{"compound": "Cr(CO)6 adsorbate on a bare m-ZrO2(-111) slab", "system": "molecular adsorbate, areal density 0.75 nm⁻²", "method": "r²SCAN+rVV10", "d_min(O_ads-Zr_surf) [angstrom]": 2.20, "d_min(C_ads-O_surf) [angstrom]": 1.33, "largest change in Cr–C bond distance upon adsorption [angstrom]": 0.161, "largest change in C–O bond distance upon adsorption [angstrom]": 0.128}